[r2SCAN meta-GGA] GeSi35C36 (space group P3m1, No. 156): ρ = 3.30 g/cc, energy relative to the most stable decomposition products = 30 meV atom⁻¹, E_coh = 6.39 eV atom⁻¹
[r2SCAN meta-GGA] ScCoGa (space group Pnma, No. 62): maximum atomic magnetic moment μ_max = 1.21 μ_B, net magnetization = 0.00 T, Fermi-level spin polarization magnitude = 0.00 %, lowest energy among non-FM spin configurations, referenced to FM = -54 meV per magnetic atom